Computed values

When the band of the bend of OH bonded to Si (the 4th highest in wavenumber of 4 such; 4 modes per cell) at the reacting site before the step O-H* + HfCl4 → O-HfCl3* + HCl on a-SiO2 surface at a coverage of 4.1 OH/nm² (1.5 nm² supercell) is calculated with PBEsol (remark: not checked against measurements; one small patch, and a learned potential made the glass; rough, from few k-points), the IR intensity per cell summed over both in-plane directions is 1100 km/mol. When a surface Ru atom (bonded to 6 Al and 4 Ru, and to Zr of the adsorbate; 0.2 Å below the adsorbate-free surface's top heavy atom) beside intact adsorbed ZrCl4 on pristine RuAl (110) facet (at a coverage of 1.00/nm²) is calculated with r2SCAN ΔSCF on r2SCAN+rVV10 geometries (remark: its lab check passed, but had no case like this), the Ru 3d5/2 CLS relative to the substrate component is 0.27 eV, the Ru 3d5/2 CLS in the initial-state approximation, relative to the substrate peak is 0.05 eV and the ΔBE_final(Ru 3d5/2) vs. substrate peak is 0.22 eV. We ran HSE06 ΔSCF on r2SCAN+rVV10 geometries on a Br atom (bonded to Hf; accepting an H bond from O; one of 4 alike) of intact adsorbed HfBr4 on OH-covered 4H-SiC (0001) face (one OH per topmost silicon atom) (at a coverage of 1.02/nm²) (remark: its lab check passed, but had no case like this; an idealized termination) and found that its Br 3d5/2 XPS binding energy referred to the vacuum level of the surface before adsorption and calibrated to a single measured peak is 72.73 eV. We ran r2SCAN on polar orthorhombic (Pca21) ZrO2 with Al on 12.5% of the cation sites and F on 6.25% of the anion sites (stress-free, one quasi-random Zr28Al4O60F4 cell, single domain, axis 1 the long one and 3 along the polarization as counted from fluorite) (remark: not checked against measurements; the polar phase is strongly distorted; a more distorted form of the stress-free polar phase is lower) and found that its elastic stiffness coefficient c11 (Voigt notation) is 224 GPa, its elastic stiffness coefficient c22 (Voigt notation) is 367 GPa, its elastic stiffness coefficient c33 (Voigt notation) is 348 GPa, its elastic stiffness coefficient c23 (Voigt notation) is 138 GPa, its elastic stiffness coefficient c13 (Voigt notation) is 57 GPa and its elastic stiffness coefficient c12 (Voigt notation) is 108 GPa. We ran HSE06 on r2SCAN+rVV10 geometries on antipolar Pbca-Hf0.5Zr0.5O2 with 6.25% of the host cations replaced by germanium (epitaxially strained to the (001) plane of the polar phase at -2% biaxial strain, in its own lowest-energy orientation, single Hf15Zr15Ge2O64 SQS) (remark: not checked against measurements) and found that its top of the occupied states relative to that of the polar orthorhombic Pca2_1 film, anion-aligned is 0.08 eV and its conduction band minimum relative to that of the polar Pca21 film (aligned at the anions) is -0.21 eV. When a neutral Al atom interacting with a neutral Ta atom in vacuum (lowest-energy electronic solution found) is calculated with scalar-relativistic r2SCAN, the energy gap between the two lowest electronic configurations found at 1.2 Å is 0.17 eV, the energy gap between the two lowest electronic configurations found at 1.3 Å is 0.29 eV, the energy gap between the two lowest electronic configurations found at 1.4 Å is 0.65 eV, the energy gap between the two lowest electronic configurations found at 1.5 Å is 0.98 eV, the energy gap between the two lowest electronic configurations found at 1.6 Å is 0.68 eV and the energy gap between the two lowest electronic configurations found at 1.8 Å is 0.13 eV. When interstitial C in TiSi2 (Cmcm) is calculated with PBEsol + defect scattering theory (remark: not checked against measurements), the Tr(Δρ_0)/(3c) (c → 0) is 22.1 μΩ cm per at.%. When a F_C center in cubic diamond (carbon) (+2 charge state with 1 unpaired e⁻, excluding scattering by free carriers) is calculated with HSE06 (partly with r2SCAN force constants) + T-matrix and Boltzmann transport (remark: the same calculation in r2SCAN missed its lab check on dopants that give free carriers; leaves out scattering by the defect's spin or reorientation; from a small supercell, whose images affect the defect strongly), the defect concentration for a 10% reduction in lattice thermal conductivity at 300 K is 1.4e+18 per cm³ and the defect concentration for a 50% reduction in lattice thermal conductivity at 300 K is 2e+19 per cm³. When HCl* on Cl-precovered Rh(111), 6.0 Cl nm⁻² (1.01 nm² surface supercell) is calculated with rev-vdW-DF2, the d_min(Cl–Rh), adsorbate Cl to surface Rh is 2.51 angstrom and the adsorbate Cl–H bond length is 1.33 angstrom. When the gas-phase reaction BiH2(NH2) → BiH2 + NH2 is calculated with a collision-limit estimate on ωB97M-V//PBE0-D3(BJ) (remark: not checked against measurements), the upper-limit estimate of log10(k_∞ / s⁻¹) at T = 200 °C is -6.0, the upper-limit estimate of log10(k_∞ / s⁻¹) at T = 300 °C is -2.0 and the upper-limit estimate of log10(k_∞ / s⁻¹) at T = 400 °C is 0.9. When an H atom (neighbours Ga at 1.54 Å (which has 3 O); nearest O at 2.81 and 2.85 Å) at an O vacancy holding one H (charge +1; as H on metal; the missing O was bonded to 3 Ga; nearest metals Ga at 1.7 Å, Ga at 2.5 Å, Ga at 2.6 Å, Ga at 3.6 Å and Ga at 3.6 Å) in a-Ga2O3 is calculated with HSE06 on r2SCAN geometries (remark: such values missed their lab check, which had only other elements; a learned potential made the glass; includes a lasting rearrangement of the glass), the ²H C_Q is 0.079 MHz and the asymmetry parameter η of the electric field gradient tensor is 0.03. We ran detailed balance with unit sticking on rev-vdW-DF2 on CH3CH(CH3)NH2 adsorbed on the (010) surface of NiSi with mixed Ni/Si termination (lattice parameters b < a < c) (remark: this method missed its lab check on binding energies) and found that its log10 of the desorption rate constant in s⁻¹ at 200 °C is 1.6, its log10 of the desorption rate constant in s⁻¹ at 300 °C is 4.3 and its log10 of the desorption rate constant in s⁻¹ at 400 °C is 6.1. When a surface Hf atom (bonded to 6 O, and to F of the adsorbate; 1.9 Å below the adsorbate-free surface's top heavy atom) beside intact adsorbed HF on hydroxyl-covered monoclinic HfO2(-111) with OH densities of 2.3 nm⁻² (terminal) and 2.3 nm⁻² (bridging) (at a coverage of 0.76/nm²) is calculated with PBEsol ΔSCF on r2SCAN+rVV10 geometries (remark: its lab check passed, but had no case like this; its calibration, in a metal, may not carry over; at best metastable, as a reacted form is lower; less sure for a transition metal in a compound), the Hf 4f7/2 XPS binding energy referred to the vacuum level of the surface before adsorption and calibrated to a single measured peak is 21.26 eV. We ran r2SCAN+rVV10 on AlMeCl2 adsorbed on bare Mo(110) (coverage 0.89 × 10¹⁴ cm⁻², molecular state) (remark: this method missed its lab check; counts from the monomer, though the vapour can be largely dimers; at best metastable, as a reacted form is lower in r2SCAN+rVV10) and found that its adsorption energy, negative when adsorption is favourable is -2.65 eV. We ran PBEsol on substitutional Si on the Pd sublattice paired with a single Pd vacancy in palladium silicide (No. 189) (remark: the same calculation in r2SCAN missed its lab check on diffusion in compounds; its lowest form is 2 × Pd vacancy plus Si interstitial; a lower path may exist; may not be converged with the cell's size; the crystal distorts easily, so it may depend on the cell) and found that its basal-plane diffusion activation energy Q, E_f + E_m, stoichiometric composition at 300 °C is 3.99 eV. When Al on Si's site next to interstitial O in beta-Si3N4 (P63/m) (charge +1, spin 1, about C1 symmetry, nucleus: Si with 4 N at 1.71 to 1.77 Å, 1.77 Å from the atom with the most spin) is calculated with r2SCAN on HSE06 geometries (remark: the isotropic part lacks core polarization), the Si-29 contact hyperfine constant is 10.4 MHz and the anisotropic HF interaction constant b for ²⁹Si (defined by A∥ = a + 2b) is -0.02 MHz.